formula & symmetry & system & theory & result \\
\hline
LaY2B6 & R-3m, No. 166 & +2% biaxial strain parallel to (0001) & PET-OMat-S (machine-learned potential) & volume 13.1 Å³ per atom \\
NbW3SSe7 & P3m1 & - & rev-vdW-DF2 & calculated energy gap 0.00 eV \\
Sr2ZnH6 & I4/mmm, No. 139 & - & HSE & volume 11.8 Å³ per atom \\
magnesium scandium selenide & I-4, No. 82 & - & r²SCAN & E_form -1.60 eV atom⁻¹ \\
Ti2SiGeO8 & I-4m2, No. 119 & - & MACE-MPA-0+D3(BJ) (machine-learned potential) & C44 38.53 GPa; Poisson's ratio (Voigt–Reuss–Hill average) 0.367; polycrystalline longitudinal elastic wave velocity vl 8.211 km s⁻¹; aggregate shear-wave velocity VS 3.764 km s⁻¹; Debye temperature from elastic wave velocities 582.5 K \\
Fe2Co2Pd4As3P & Fmm2, No. 42 & - & HSEsol & volume 12.8 Å³ per atom \\
Co6NiTa2Si2 & P3m1 & - & GGA-PBEsol & near-Fermi-level density of states (DOS, window half-width ≈ 0.4 eV) 0.906 states/eV per atom \\
LaYAg3Zn & Cm & +1% biaxial strain in the (100) plane & r²SCAN & volume 22.7 Å³ per atom \\